Computed values

- tetragonal CoNiAl2 [P4/mmm]: PBE (remark: doubtful: it includes the strain energy of another functional's geometry) energy of mixing from CoAl and NiAl in the Pm-3m structure 17.28 meV/atom
- cubic CoNi3Al4 [Im-3m]: PBE (remark: doubtful: it includes the strain energy of another functional's geometry) energy of mixing from CoAl and NiAl in the Pm-3m structure 13.63 meV/atom